First-principles data

## ordered Ge0.1Si0.9 in I-4m2
PET-OMAD-S (machine-learned potential) results
polycrystalline shear modulus in the Voigt-Reuss-Hill approximation: 49.43 GPa
Young's modulus (Voigt–Reuss–Hill average): 124.4 GPa
C11: 158.6 GPa
C12: 36.68 GPa
C13: 61.76 GPa
C33: 133.3 GPa